Fe2Ni9Pd (space group P4/mmm) by DFT-r2SCAN => average volume per atom 11.1 Å³ per atom
ZrCoRhGa (space group F-43m) by DFT-r2SCAN => reflection dip wavelength λ_dip 670 nm, minimum reflectance of the dip 44 %
SrRhPtGe2 (space group I-4m2) by DFT-r2SCAN => ⟨V_Bader⟩(Sr) 17.7 Å3, ⟨V_Bader⟩(Rh) 19.5 Å3, ⟨V_Bader⟩(Pt) 22.6 Å3, ⟨V_Bader⟩(Ge) 18.3 Å3
lead hexafluorozirconate (space group Cmme) by DFT-r2SCAN => 6s orbital population per Pb atom (occupied states) 1.9, normalized first moment of the occupied Pb 6s projected density of states about the VBM -3.90 eV, 6p orbital population per Pb atom (occupied states) 0.6, normalized first moment of the occupied Pb 6p projected density of states about the VBM -3.44 eV, 4d orbital population per Zr atom (occupied states) 1.5, normalized first moment of the occupied Zr 4d projected density of states about the VBM -3.69 eV
C12H28Cd3N30O2 (space group C2) by r2SCAN+rVV10 => ⟨q_Bader⟩(Cd) 1.31 e, ⟨q_Bader⟩(C) 1.55 e, ⟨q_Bader⟩(O) -1.24 e, ⟨q_Bader⟩(N) -1.11 e, ⟨q_Bader⟩(H) 0.47 e
CaLaNi2In4 (space group Amm2) by DFT-r2SCAN => ρλ product along the least favorable axis 20.1 ×10⁻¹⁶ Ω m²
Sc8Co2Sn (space group C2/m) by DFT-r2SCAN => calculated band-gap energy (incl. SOC) 0.00 eV
Ca3InGa (space group Cmcm) by DFT-r2SCAN => bulk modulus B 30 GPa